We ran r²SCAN on HfSe2 (R-3m) (on the lattice of TiSe2) and found that its electronic DOS in a window of about ±0.2 eV centered on the Fermi energy is 0.107 states/eV per atom.

When CrV7 (I4/mmm, tetragonal) (ε_biax = +3% in the (001) plane, all other strains zero) is calculated with PBEsol, the electronic DOS in a window of about ±0.2 eV centered on the Fermi energy is 1.675 states/eV per atom, the energy relative to the unstrained structure is 31.18 meV atom⁻¹ and the ⟨σ∥⟩ (tension positive) is 12.08 GPa.

When Co2LaGe2 (I4/mmm, tetragonal) (fixed LaAu2Ge2 cell) is calculated with HSE06, the electronic DOS in a window of about ±0.2 eV centered on the Fermi energy is 0.347 states/eV per atom, the electron spin polarization in an energy window around EF is 9.82 % and the largest on-site spin moment is 1.833 Bohr magnetons.

When Ta3W5 (P4/mmm) is calculated with r²SCAN, the electronic DOS in a window of about ±0.2 eV centered on the Fermi energy is 0.432 states/eV per atom.

When TiWCN (Pmn21) is calculated with OFR2, the electronic DOS in a window of about ±0.2 eV centered on the Fermi energy is 0.766 states/eV per atom.

We ran r²SCAN+rVV10 on CdNbI4 (C2/m, monoclinic) and found that its electronic DOS in a window of about ±0.2 eV centered on the Fermi energy is 0.753 states/eV per atom.

When CoRhRu2 (P2/m, monoclinic) (fixed Ru2RhPt cell) is calculated with LDA, the electronic DOS in a window of about ±0.2 eV centered on the Fermi energy is 1.335 states/eV per atom, the average Fermi velocity is 4.070 10⁵ m/s and the largest on-site spin moment is 0.047 Bohr magnetons.

When FeNb2 (P-3m1, trigonal) (fixed Nb2Ru cell) is calculated with HSE06, the electronic DOS in a window of about ±0.2 eV centered on the Fermi energy is 0.844 states/eV per atom, the electron spin polarization in an energy window around EF is -1.14 % and the largest on-site spin moment is 2.988 Bohr magnetons.